Computed values

Compound  System  experimental value  Method  Calculated smallest direct gap [eV]
aluminum arsenide  under uniaxial strain of +2.4% in the [001] direction, other dimensions fixed  unstrained AlAs (zincblende, F-43m): smallest direct gap = 2.95 eV (300 K)  GW (G0W0@PBE)  2.461